compound, space group, system, functional, remark, top zone-centre optical mode [cm⁻¹]
Sn3C, R-3m, -, r2SCAN meta-GGA, without LO-TO splitting, 590
InAlTe3, R32, -, PET-OMAD-S (machine-learned potential), without LO-TO splitting, 253
hexagonal Al4SiC4, -, +3% strain applied along the [1-100] axis, PBE0, without LO-TO splitting, 934
AlCuPdIr, F-43m, -, DFT (PBEsol), without LO-TO splitting, 299